| Compound | Space group | Method | Result |
|---|---|---|---|
| ZrIr3B | Pm-3m | r2SCAN | width of the hyperbolic range of photon energy 0.00 eV; chroma C* 11; lightness L* 71; redness a* 1; yellowness b* -11; share of sunlight that a flat surface absorbs 49 % |
| Na2CaHg | P4mm | r2SCAN+rVV10 | width of the hyperbolic range of photon energy 0.00 eV; chroma C* 8; lightness L* 92; redness a* -1; yellowness b* 8; least plasma energy over polarisations 4.27 eV |
| CoO₂Pt | P6₃/mmc, #194 | r2SCAN | width of the hyperbolic range of photon energy 1.03 eV; chroma C* 3; lightness L* 71; redness a* -2; yellowness b* -3; least plasma energy over polarisations 0.10 eV |
| Rb2Au3 | Immm | r2SCAN+rVV10 | width of the hyperbolic range of photon energy 0.26 eV; chroma C* 6; lightness L* 71; redness a* -6; yellowness b* -1; least plasma energy over polarisations 2.17 eV |
| CHf₂Sn MAX phase | P6₃/mmc, #194 | r2SCAN+rVV10 | width of the hyperbolic range of photon energy 0.00 eV; chroma C* 2; lightness L* 74; redness a* 1; yellowness b* -2; least plasma energy over polarisations 3.99 eV |
| B₃Mo₃Ni | Cmcm, #63 | r2SCAN | width of the hyperbolic range of photon energy 0.00 eV; chroma C* 6; lightness L* 81; redness a* -1; yellowness b* 6; least plasma energy over polarisations 3.53 eV |
| AcCu2Al2 | I4/mmm | r2SCAN | width of the hyperbolic range of photon energy 0.00 eV; chroma C* 3; lightness L* 78; redness a* -2; yellowness b* -3; least plasma energy over polarisations 4.25 eV |
| PtSbTe | P2₁3, #198 | r2SCAN | width of the hyperbolic range of photon energy 0.00 eV; chroma C* 2; lightness L* 77; redness a* -1; yellowness b* -1; least plasma energy over polarisations 3.97 eV |
| Lu₂Mg₃Pd₅ | R3̄m, #166 | r2SCAN | width of the hyperbolic range of photon energy 0.00 eV; chroma C* 10; lightness L* 80; redness a* 0.00; yellowness b* 10; least plasma energy over polarisations 6.06 eV |
| Ba₂Ge₂Mg | P4/mbm, #127 | r2SCAN | width of the hyperbolic range of photon energy 0.00 eV; chroma C* 6; lightness L* 72; redness a* -5; yellowness b* -2; least plasma energy over polarisations 1.42 eV |
| B₄VY | Cmmm, #65 | r2SCAN | width of the hyperbolic range of photon energy 0.00 eV; chroma C* 1; lightness L* 73; redness a* 1; yellowness b* 1; least plasma energy over polarisations 2.16 eV |
| CaHfRh₂ | Fm3̄m, #225 | r2SCAN | width of the hyperbolic range of photon energy 0.00 eV; chroma C* 18; lightness L* 75; redness a* 1; yellowness b* 18; least plasma energy over polarisations 4.89 eV |
| BiNbS2 | P-6m2 | r2SCAN | width of the hyperbolic range of photon energy 0.62 eV; chroma C* 6; lightness L* 71; redness a* 5; yellowness b* -3; least plasma energy over polarisations 1.60 eV |
| Ge₂Ir₂Lu | I4/mmm, #139 | r2SCAN | width of the hyperbolic range of photon energy 0.00 eV; chroma C* 6; lightness L* 73; redness a* 6; yellowness b* 2; least plasma energy over polarisations 3.73 eV |
| Pd₂Ti | Immm, #71 | r2SCAN | width of the hyperbolic range of photon energy 0.00 eV; chroma C* 4; lightness L* 76; redness a* -3; yellowness b* -3; least plasma energy over polarisations 3.73 eV |
| PdPo | P63/mmc | r2SCAN | width of the hyperbolic range of photon energy 0.00 eV; chroma C* 5; lightness L* 87; redness a* -1; yellowness b* 5; least plasma energy over polarisations 5.93 eV |